[HSE06] MgNiO3 (Pnma), (010) surface, ending in MgO over O, from the bulk band edges: conduction band minimum below the vacuum level = 5.2 eV
[r²SCAN] Mg2CdO3 (P-3m1), (10-12) surface, ending in Mg2CdO3 over Mg2CdO3: outward shift δz of outer Mg atoms with respect to mid-slab = -0.10 Å, outward shift δz of outer Cd atoms with respect to mid-slab = 0.13 Å
[HSE06] theta-Al2O3 (C2/m), Mg on Al's site next to a vacancy of Al (remark: Mg_Al–v_Al(+2) can rearrange into a lower defect; the host may rearrange around Mg_Al–v_Al(+2); Mg_Al–v_Al can rearrange into a lower defect): μ_spin(q = +2) = 2 μ_B
[r2SCAN+rVV10] Ag2 Mg1 Se4 Sn1 (I-4), (112) slab, Se (out of 4 Se) termination above Ag2MgSn, from the bulk band edges: VBM depth below vacuum = 6.6 eV
[r2SCAN with HSE06 band edges] Ca2 O6 Pt1 Sn1 (P21/c): Fermi-level limit for hole doping measured upward from the top of the valence band = 0.33 eV, E_C − E_F at the n-type dopability limit = 0.66 eV
[r²SCAN] In1 Mg2 Sc3 (P-3m1), dilute Si impurity (remark: it replaces Mg): solution energy referenced to the solute chemical potential at saturation = 0.74 eV, volume change of the host lattice = -13.7 Å³ per solute atom
[r2SCAN+rVV10 with HSE06 band edges] Cd1 Mg2 Te3 (Cc), hydrogen interstitial, in the growth that favours it most: formation energy (charge +1, Fermi level at VBM) = 0.84 eV, formation energy (charge -1, Fermi level at VBM) = 3.34 eV
[r²SCAN] TiNiSi-type MnNiGe, (210) slab, Ge termination above Mn: local magnetic moment of the topmost Mn atoms = 3.80 μ_B
[r²SCAN] Rb3H6TeO6Cl3 (R-3c), (11-20) surface, ending in Cl over 2 Rb: occupied surface-state level above the bulk VBM = 0.23 eV, isotropic surface stress f (tensile positive) = 0.3 N/m
[r²SCAN] Cr1 Hf1 P1 (Pnma), dilute Al impurity (remark: it replaces P): solution energy referenced to the solute chemical potential at saturation = 0.52 eV, volume change of the host lattice = 7.4 Å³ per solute atom
[HSE06] 4H-silicon carbide (P63mc), boron–scandium complex (B_C–Sc_Si) (remark: B_C–Sc_Si can rearrange into a lower defect): μ_spin(q = 0) = 0 μ_B, μ_spin(q = -1) = 1 μ_B, μ_spin(q = -2) = 0 μ_B
[r²SCAN] Al5 C3 N1 (P63mc), pair of C_N and N_C antisite defects, charge: 0: antisite pair formation energy (nearby sites) = -0.76 eV